First-principles data

1. α-cristobalite SiO2(101) with 4.9 single silanols per nm², reaction O-BCl(OH)* + H2O → O-B(OH)2* + HCl (co-reactant's ligand exchange; following O-H* + BCl3 → O-BCl2* + HCl and then O-BCl2* + H2O → O-BCl(OH)* + HCl; the grafted B is bonded to one O of the surface), 1.63 nm² cell: r²SCAN+rVV10 (remark: charges from the smooth valence density) effective Bader charge at the TS geometry of the B atom taking part in the reaction 2.40 e, effective Bader charge at the TS geometry of the Cl atom taking part in the reaction -0.71 e